Calculated properties

The reaction Si-N + HCl → Si-Cl + H-N of one molecule with one Si-N bond in amorphous Si3N4 (at one 1.68 Å bond picked as typical, with the attacked Si bonded to 4 N, and the leaving N to 3 Si at angles of 126° and 137° to the bond) was studied in rev-vdW-DF2 on r2SCAN+rVV10 geometries (remark: the same calculation in r2SCAN+rVV10 missed its lab check on reaction energies; a learned potential made the glass; other bonds change too; the molecule splits at another bond first; the attacked bond doesn't fully break), where its reaction energy relative to the gas-phase molecule and the pristine glass (negative = exothermic) equals 3.39 eV.

MoCl5-adsorbed α-cristobalite SiO2 (101) surface, 4.9 single silanol groups/nm² (coverage 0.61 per nm², intact) was studied in ωB97M-V//r2SCAN+rVV10 (remark: the same calculation in r2SCAN+rVV10 missed its lab check), where its Ead (negative values indicate attraction to the surface) equals -0.97 eV.

Within ωB97X-D3(BJ), gaseous GaMe(nPr)⁺ (singlet, cation of: methyl(propyl)gallium) is found to have a shortest center-to-ligand Ga-C distance of 1.910 Å, a maximum Ga–C distance (central atom to ligand) of 1.925 Å and a ∠C–Ga–C of 180 deg.

Within HSE06 + transition-state theory with a kT/h prefactor, a regular Si-O bond near the interface of amorphous SiO2 on amorphous InGaZnO4 (0.1 Å into the amorphous InGaZnO4 from interface 2, total charge 0, reaction: Si-O + H2O → Si-OH + H-O) (remark: one path at one site in one model; not checked against measurements) is found to have a base-10 logarithm of the zero-point-corrected forward rate in s⁻¹ at 125 °C of -5.3 and a base-10 logarithm of the zero-point-corrected forward rate in s⁻¹ at 400 °C of 2.4.